Formula  Case  Method  Remark  Result
melt-quenched amorphous InGaZnO₄ (quench rate 270 K/ps)  Zn atom (with a share of the trapped electrons; neighbours O at 1.96, 2.03 and 2.26 Å; nearest metal Zn at 2.76 Å; 1.49 Å from the defect) at an O vacancy (charge 0; the missing O was bonded to 2 In and 2 Zn; nearest metals Zn at 1.5 Å, Zn at 1.9 Å, In at 1.9 Å, In at 2.4 Å and Ga at 3.5 Å)  LAK on r2SCAN geometries  such values missed their lab check; a learned potential made the glass; the sign means little, as η is near 1  ⁶⁷Zn quadrupole coupling C_Q (eQV_zz/h) -17.5 MHz; EFG tensor asymmetry 0.91
methylated amorphous SiO₂ with 2.8 Si-CH₃/nm² and 1.4 OH/nm² (model of SiOCH)  MoO2Cl2 adsorbed on a full inhibitor layer of acetylacetone (enol) (bound by Hacac + OH* → C5H7O2* + H2O; 0.7 per nm²), A = 1.45 nm², P = 10 Pa  transition-state theory on HSE06-D3(BJ)//r2SCAN+rVV10  not checked against measurements; one patch of a glass that a learned potential made; the slab may have a lower form; with estimated vibrations  lg θeq for molecular adsorption at 400 °C, with no reactions considered -8.4